formula  space group  case  theory  remark  result
PdAuAg6  #123  (001)-plane biaxial strain: -1.6%  EAM (force field)  -  total energy per atom referenced to zero strain 2.757 meV atom⁻¹; direction-averaged in-plane stress σ_ip (positive for tension) -1.756 GPa
Hg2ZnTe3  #5  (001)-plane biaxial strain: +1%  DFT-PBE  -  total energy per atom referenced to zero strain 0.649 meV atom⁻¹; direction-averaged in-plane stress σ_ip (positive for tension) 0.353 GPa
BiNbO4  Pnna  +4.5% shear strain between [100] and [010]  PET-OMat-S (machine-learned potential)  -  total energy per atom referenced to zero strain 2.426 meV atom⁻¹; τ 1.220 GPa
TiGeO4  #65  (100)-plane biaxial strain: +1%  PW91  -  total energy per atom referenced to zero strain 3.115 meV atom⁻¹; direction-averaged in-plane stress σ_ip (positive for tension) 5.278 GPa
La2YLuO6  #6  (100)-plane biaxial strain: -1.6%  PET-OMat-S (machine-learned potential)  -  total energy per atom referenced to zero strain 5.466 meV atom⁻¹; direction-averaged in-plane stress σ_ip (positive for tension) -3.742 GPa
Al2AsN  #8  (010)-plane biaxial strain: +1%  SevenNet-l3i5 (machine-learned potential)  -  total energy per atom referenced to zero strain 1.473 meV atom⁻¹; direction-averaged in-plane stress σ_ip (positive for tension) 1.471 GPa
Ti2SiGeO8  #71  (001)-plane biaxial strain: +1.5%  DFT (r2SCAN)  doubtful  total energy per atom referenced to zero strain 9.517 meV atom⁻¹
In3GaN4  #156  (0001)-plane biaxial strain: +1%  GFN1-xTB (tight binding)  -  total energy per atom referenced to zero strain 1.410 meV atom⁻¹; direction-averaged in-plane stress σ_ip (positive for tension) 1.384 GPa
SnPbGe2  P-4m2  +0.75% uniaxial strain along [100]  MACE-MPA-0 (machine-learned potential)  -  total energy per atom referenced to zero strain 0.223 meV atom⁻¹; uniaxial stress σ (positive in tension) 0.309 GPa
CdZnSe2  #160  (0001)-plane biaxial strain: +1%  DFT-PBEsol  -  total energy per atom referenced to zero strain 1.342 meV atom⁻¹; direction-averaged in-plane stress σ_ip (positive for tension) 1.013 GPa
Cd4Se3Te  P3m1  -3% uniaxial strain along [0001]  PET-OMat-S+D3(BJ) (machine-learned potential)  -  total energy per atom referenced to zero strain 4.318 meV atom⁻¹; uniaxial stress σ (positive in tension) -1.499 GPa
HfN  #194  (0001)-plane biaxial strain: +1.5%  DFT-PBEsol  -  total energy per atom referenced to zero strain 9.939 meV atom⁻¹; direction-averaged in-plane stress σ_ip (positive for tension) 9.335 GPa
Fe5PtNi4  #123  +5.4% [100]/[001] shear strain  PET-OMat-S (machine-learned potential)  -  total energy per atom referenced to zero strain 14.97 meV atom⁻¹; τ 7.369 GPa
Bi2O2Se  I4/mmm  +4.5% uniaxial strain along [001]  DFT-PBEsol  -  total energy per atom referenced to zero strain 11.25 meV atom⁻¹; uniaxial stress σ (positive in tension) 4.514 GPa
GeSi2O6  #5  (001)-plane biaxial strain: -1.6%  DFT-PBEsol  -  total energy per atom referenced to zero strain 2.095 meV atom⁻¹; direction-averaged in-plane stress σ_ip (positive for tension) -1.266 GPa
In2AlAsSb2  #44  (001)-plane biaxial strain: -1.5%  DFT-PBE  -  total energy per atom referenced to zero strain 3.064 meV atom⁻¹; direction-averaged in-plane stress σ_ip (positive for tension) -1.040 GPa